First-principles data

[r²SCANh] PdS2O5 [C2/c, No. 15]: calculated smallest direct gap = 1.944 eV